{"compound": "α-cristobalite SiO2(101) with 4.9 single silanols per nm²", "system": "band of the O-H stretch of OH bonded to Si (one mode per cell) at the reacting site after the step O-SiMe3* + SiH2Cl2 → O-SiH2Cl* + SiMe3Cl (earlier: SiMe3(NMe2) binds at O-H and loses NMe2 as HNMe2), 1.6 nm² cell", "method": "r2SCAN+rVV10", "remark": "such values missed their lab check in r2SCAN+rVV10; the product may have lower forms", "wave number (harmonic) [1/cm]": 3834, "Morse-corrected vibrational frequency [1/cm]": 3649, "harmonic frequency of the deuterated isotopologue (D replacing H) [1/cm]": 2792}